{"formula": "amorphous InGaZnO4 of low density (5.53 g/cm³)", "case": "O atom (bonded to 2 In and 1 Ga at 1.84 to 2.15 Å), defect-free, quenched sample 2", "xc": "r2SCAN with semicore states", "remark": "such values missed their lab check; a learned potential made the glass", "C_Q (e²qQ/h) of ¹⁷O [MHz]": 5.20}
{"formula": "adsorbate-free Cu(111)", "case": "F atom (bonded to 2 Cu of the surface; one of 3 alike) of reacted SF6 (split into F3S (with no bond to the surface) and 3 × F (on Cu)), at a coverage of 1.14/nm²", "xc": "r2SCAN ΔSCF on r2SCAN+rVV10 geometries", "remark": "its lab check passed, but had no case like this; other products may be lower", "F 1s core-level binding energy (CLBE, Fermi-level reference, aligned to one measured peak) [eV]": 683.20}
{"formula": "AlCl2* → AlCl* + Cl* on Ru(0001)", "xc": "rev-vdW-DF2", "remark": "this method puts whole depositions too far uphill", "ΔE of reaction with adsorbates at infinite separation [eV]": -0.47}
{"formula": "an isolated pair of neutral He atoms", "case": "lowest electronic state found, relative to the separate atoms", "xc": "scalar-relativistic MP2", "remark": "the same calculation in r2SCAN missed its lab check on noble gases' repulsion below 80 eV", "two-body interaction energy at 0.05 Å separation [eV]": 923.6, "two-body interaction energy at 0.07 Å separation [eV]": 603.3, "two-body interaction energy at 0.1 Å separation [eV]": 370.6, "two-body interaction energy at 0.125 Å separation [eV]": 267.3, "two-body interaction energy at 0.15 Å separation [eV]": 202.1, "two-body interaction energy at 0.2 Å separation [eV]": 127.4}
{"formula": "amorphous In-Ga-Zn oxide (In:Ga:Zn = 2:2:1)", "case": "O atom (bonded to 2 Ga and 1 Zn; 3.47 Å from the defect) at interstitial H (charge +1; as a hydroxyl; nearest metals Ga at 2.3 Å, Zn at 2.6 Å, Ga at 2.9 Å, In at 3.1 Å and Ga at 3.2 Å)", "xc": "LAK on r2SCAN geometries", "remark": "such values missed their lab check; a learned potential made the glass; includes a lasting rearrangement of the glass; the sign means little, as η is near 1", "C_Q (e²qQ/h) of ¹⁷O [MHz]": 4.88}
{"formula": "aqueous cleavage of the Si-Si bond of SiH2(OH)-SiH2PH2 (a cluster model of phosphorus-doped silicon) by OH⁻", "case": "explicit solvation by 3 further H2O, 1 mol dm⁻³ etchant, by an associative mechanism", "xc": "ωB97M-V/SMD//B3LYP-D4", "remark": "this method missed its lab check; in ωB97M-V/SMD it lies below a neighboring minimum, so is no barrier from that side", "ΔG(TS2, Si–Si cleavage) vs. separated reactants at 25 °C [kJ mol⁻¹]": 11.1}
{"formula": "reaction Ni(tmeda)Cl2(g) + 2 SiH3N(CH3)2(g) → NiSi(s) + tmeda(g) + 2 CH3NCH2(g) + SiCl2(g) + 4 H2(g)", "case": "tmeda: tetramethylethylenediamine", "xc": "optB88-vdW//rev-vdW-DF2", "remark": "this method missed its lab check, putting depositions too far uphill", "electronic contribution to the reaction energy [eV]": 2.49, "thermodynamic driving force as ΔG of reaction at 200 °C, each gas at 1 bar [eV]": -1.39, "thermodynamic driving force as ΔG of reaction at 300 °C, each gas at 1 bar [eV]": -2.07, "thermodynamic driving force as ΔG of reaction at 400 °C, each gas at 1 bar [eV]": -2.76}
{"formula": "gas-phase dissociative ionization e⁻ + SMe → H2CS + H⁺ + 2 e⁻", "case": "parent molecule: methanethiyl radical", "xc": "B2GP-PLYP-D3(BJ)//ωB97X-D3(BJ)", "remark": "not checked against measurements", "thermodynamic threshold (T = 0 K) [eV]": 15.78}
{"formula": "ruthenium at the Σ5 [001](310) symmetrical tilt grain boundary in fcc rhodium", "case": "substitutional at Rh site, 1.09 solute atoms/nm²", "xc": "r2SCAN + Landauer transport", "remark": "this method missed its lab check on pure metals' clean boundaries; may not be converged", "added area-specific resistance vs. the undoped boundary [fΩ m²]": 0.009, "resistance-area product [fΩ m²]": 0.534, "electron reflection coefficient R (mean) [%]": 55.8, "Landauer conductance per unit area [×10¹⁵ S/m²]": 1.045}
{"formula": "exchange reaction Ti(CH3)Cl3(g) + AlH3(g) → TiH(CH3)Cl2(g) + AlH2Cl(g)", "xc": "ωB97X-D3(BJ)", "distance between the newly bonded Ti and H atoms in the first product [angstrom]": 1.68, "Mayer bond order of the new Ti-H bond in the first product": 0.97, "Hirshfeld charge of Ti in the first product [e]": 0.47, "newly formed Al–Cl bond distance in product 2 [angstrom]": 2.10, "Mayer bond order (MBO) of the newly formed Al–Cl bond in the second product": 1.18, "Hirshfeld partial charge q(Al) in the second product [e]": 0.52}
{"formula": "beta-Si3N4", "case": "Al–H complex (Al_Si–H_i), charge -1, spin 1/2, about Cs symmetry, nucleus: N with 3 Si at 1.74 Å, 2.51 Å from the atom with the most spin", "xc": "DD-PBE0 on HSE06 geometries", "remark": "this charge is never the stable one", "¹⁴N Fermi contact hyperfine constant [MHz]": 4.39, "dipolar hyperfine coupling T of ¹⁴N (A∥ = A_iso + 2T) [MHz]": 2.26, "¹⁴N quadrupole coupling constant e²qQ/h [MHz]": -2.36, "N↑ − N↓ in the atom's Voronoi cell [electrons]": 0.036}
{"formula": "amorphous HfO2 with 6.7 OH per nm²", "case": "reaction MoCl5 → MoCl4* + Cl* at a full inhibitor layer of ethanol (bound by EtOH + OH* → C2H5O* + H2O; 5.9 per nm²), less one molecule per cell,, 1.19 nm² cell", "xc": "r2SCAN+rVV10", "remark": "not checked against measurements; its electronic state is in doubt; one patch of a glass that a learned potential made", "energy barrier with respect to the adsorbed state [eV]": 1.76}
{"formula": "amorphous In-Ga-Zn-O (In:Ga:Zn = 5:1:3)", "case": "In atom (bonded to 4 O; to 5 O without the defect; 2.88 Å from the defect) at interstitial H (charge -1; as a hydroxyl; nearest metals Zn at 2.4 Å, Zn at 2.5 Å, In at 2.5 Å, In at 2.9 Å and In at 3.3 Å)", "xc": "HSE06 on r2SCAN geometries", "remark": "such values missed their lab check, which had only other elements; a learned potential made the glass; it may ionize in a larger cell; metals trap two of the electrons, and in HSE06 such forms are almost never as stable as charge +1; includes a lasting rearrangement of the glass", "¹¹⁵In quadrupolar coupling constant C_Q [MHz]": -160}
{"formula": "gas-phase dissociative ionization e⁻ + HfMeF → HfMe⁺ + F + 2 e⁻", "xc": "B2GP-PLYP-D3(BJ)//ωB97X-D3(BJ)", "remark": "not checked against measurements; the spin-orbit correction may lower a closed shell slightly too much", "thermodynamic threshold (T = 0 K) [eV]": 13.22}
{"formula": "polar orthorhombic Hf0.5Zr0.5O2 with Ti substituting for 6.25% of the cations", "case": "biaxially strained (-1%) (001) film, single Hf15Zr15Ti2O64 SQS, coherent polarization reversal, O-crossing path through Pbcm (cation planes traversed)", "xc": "LDA", "remark": "the same calculation in r2SCAN+rVV10 missed its lab check; real films switch at far lower fields", "Ec,int from the path's maximum slope, forward direction [MV/cm]": 17.2, "homogeneous-switching coercive field from the path's steepest slope, backward [MV/cm]": 17.3}
{"formula": "unsupported (001) thin film of I41/amd anatase TiO2 with a thickness of 4 metal-atom layers", "case": "without adsorbed species", "xc": "r2SCAN+rVV10", "remark": "not checked against measurements", "mean interplanar spacing of cation planes 1 and 2 over both film surfaces, indexed from each surface inwards [angstrom]": 2.315, "mean interplanar spacing of cation planes 2 and 3 over both film surfaces, indexed from each surface inwards [angstrom]": 2.405}
{"formula": "Ag at the Mo(001)/TiN(001) coincidence interface", "case": "0.79 nm² of interface per solute atom, surface cell ratio 8:9, relative rotation 45°, residual TiN strain -0.7% / -0.7%", "xc": "RPBE", "remark": "not checked against measurements; an idealized interface, with no sites tried inside the TiN", "minimum segregation energy over all sites, relative to a substitutional site in bulk Mo (negative if bound) [eV]": -2.08}
{"formula": "Si", "case": "Pt–H complex (Pt_Si–H_i), charge -1, C1 but nearly Cs symmetry, local vibrational mode: the highest of 3, mainly a stretch of Pt-H", "xc": "PBEsol at r2SCAN's lattice", "remark": "the ground state's spin is unsure", "ω_harm (64-site cell, 1 k-point) [1/cm]": 1870}
{"formula": "the reaction CH2CHC(O)CHCCHC* → CHCHC(O)CHCCHC* + H* on Ni(111)", "xc": "RPBE//rev-vdW-DF2", "barrier height from the adsorbed reactant to the transition state [eV]": 1.00}
{"formula": "an adlayer of CN on Ni-terminated δ-Ni2Si(100) (axes b < a < c)", "case": "1.05 nm² cell", "xc": "optB88-vdW//rev-vdW-DF2", "remark": "not checked against measurements; the surface itself rearranges; at best metastable in rev-vdW-DF2; may be far too high, as forms that rebuild the surface were set aside", "mean formation energy per adsorbate at 11.5 per nm², referenced to CH4(g), NH3(g) and H2(g) [eV]": 3.06}
{"formula": "polar orthorhombic HfO2 (space group 29) with cation-site Er at 12.5% and compensating O vacancies on 3.12% of the O sublattice", "case": "stress-free, single Hf28Er4O62 special quasirandom structure, lowest-barrier path found without constraints for polarization reversal in 32 formula units", "xc": "r2SCAN+rVV10", "remark": "4f levels left out", "saddle-point volume per cation site [Å³]": 33.74, "calculated band gap Eg (at the transition state) [eV]": 4.51}
{"formula": "oxygen vacancy in amorphous indium–gallium–zinc oxide (In:Ga:Zn atomic ratio 4:2:3)", "case": "mean value for oxygen sites that each bond to 3 indium atoms", "xc": "r²SCAN", "remark": "a learned potential made the glass; not checked against measurements", "energy relative to the average O site, charge +2 [eV]": 0.05}
{"formula": "dissociation of adsorbed CH3OH into adsorbed CH2OH and H on Mo(110) with 1.7 preadsorbed ethylbenzene molecules per nm²", "case": "1.75 nm² cell, PhEt: ethylbenzene", "xc": "r2SCAN+rVV10//rev-vdW-DF2", "remark": "not checked against measurements; the search may have missed a lower arrangement of the layer", "ΔE of reaction with adsorbates at infinite separation [eV]": -0.75}
{"formula": "an adlayer of AlCl on Al-terminated θ-CuAl2(001)", "case": "1.46 nm² cell", "xc": "optB88-vdW//rev-vdW-DF2", "remark": "not checked against measurements; at best metastable in rev-vdW-DF2", "E_ads per adsorbate at 10.9 nm⁻² (average, negative = bound) [eV]": -1.48}